DFT results

Crystal; Symmetry; Method; Largest local spin magnetic moment μ_spin [μB]
Mn₂CoO₆; P3̄1m; r2SCAN-L; 2.760